First-principles data

Formula  Symmetry  Case  Functional  Remark  Result
ordered PbS0.2Se0.8  C2/m, monoclinic  Sb substitutional on Pb (Sb_Pb) (site 1 of 3), site fraction 1/15  r2SCAN  -  calculated widest DOS gap near the Fermi level E_F 0.459 eV; calculated HOMO-LUMO gap 0.000 eV
α-CdSO4  Pmn21  In substituting for Cd, 1 in 4  PBE  -  lattice parameter a 6.678 Å; b-axis lattice constant 4.894 Å; unit-cell edge length c 4.924 Å; average of the 6 shortest interatomic distances from the doping site 2.458 Å; relative change in volume per atom 2.668 %
ordered In0.5Ga0.5P0.5Sb0.5  P2221, orthorhombic  neutral H at an interstitial site (H_i), 32-atom cell, μ_i = μ_i(pure element)  r2SCAN  doubtful  E_form 1.0 eV
Ti2BSn  P63/mmc, hexagonal  neutral vacancy on the B sublattice (V_B), 32-atom cell, μ_i = μ_i(pure element)  PET-OMat-S (machine-learned potential)  -  E_form 2.2 eV